{"formula": "tetragonal WMoO5 (tungsten molybdenum oxide)", "sg": "I4mm", "xc": "PBEsol", "enthalpy of formation [eV atom⁻¹]": -1.92}
{"formula": "trigonal Ti2YScO6 (titanium yttrium scandium oxide)", "sg": "P3m1", "xc": "MACE-MPA-0 (machine-learned potential)", "enthalpy of formation [eV atom⁻¹]": -3.14}
{"formula": "CoPd", "sg": "P-6m2", "xc": "PBE", "enthalpy of formation [eV atom⁻¹]": 0.09}
{"formula": "WO3", "sg": "Pm-3m", "observed": "formation enthalpy = -843 kJ/mol (ReO3 type)", "xc": "PBE", "remark": "doubtful: it includes the strain energy of another functional's geometry", "enthalpy of formation [eV atom⁻¹]": -2.21}
{"formula": "rhombohedral In2GeS", "sg": "R3m", "xc": "r²SCAN+SOC", "remark": "doubtful: it includes the strain energy of another functional's geometry", "enthalpy of formation [eV atom⁻¹]": -0.27}
{"formula": "cubic Li2CuP (lithium copper phosphide)", "sg": "Fm-3m", "xc": "PBEsol", "enthalpy of formation [eV atom⁻¹]": -0.30}
{"formula": "TiNbRh4Al2", "sg": "Pmm2", "xc": "PBE", "remark": "doubtful: it includes the strain energy of another functional's geometry", "enthalpy of formation [eV atom⁻¹]": -0.61}
{"formula": "trigonal SrSn2Si2 (strontium tin silicide)", "sg": "P-3m1", "xc": "PET-OMat-S (machine-learned potential)", "enthalpy of formation [eV atom⁻¹]": -0.13}
{"formula": "trigonal PbSiBi2", "sg": "P3m1", "xc": "PBEsol", "enthalpy of formation [eV atom⁻¹]": 0.35}
{"formula": "Al5GaN4As2", "sg": "P31m", "xc": "PBEsol", "enthalpy of formation [eV atom⁻¹]": -0.72}
{"formula": "SnGe", "sg": "P63mc", "xc": "LAK", "remark": "doubtful: it includes the strain energy of another functional's geometry", "enthalpy of formation [eV atom⁻¹]": 0.08}
{"formula": "Au3Cu5Sb8", "sg": "P-3m1", "xc": "r²SCAN", "remark": "doubtful: it includes the strain energy of another functional's geometry", "enthalpy of formation [eV atom⁻¹]": 0.01}
{"formula": "trigonal GeBi2Sb2Se7", "sg": "P-3m1", "xc": "MACE-MPA-0 (machine-learned potential)", "remark": "doubtful: it includes the strain energy of another functional's geometry", "enthalpy of formation [eV atom⁻¹]": -0.31}
{"formula": "rhombohedral ordered Mg0.25Hg0.75Se0.125S0.125Te0.75", "sg": "R3m", "xc": "PBEsol", "enthalpy of formation [eV atom⁻¹]": -0.32}
{"formula": "rhombohedral ordered Na0.5Li0.5BiO3", "sg": "R3", "xc": "LDA", "enthalpy of formation [eV atom⁻¹]": -1.35}
{"formula": "Pt7Ag", "sg": "Fm-3m", "xc": "PET-OMat-S (machine-learned potential)", "enthalpy of formation [eV atom⁻¹]": -0.01}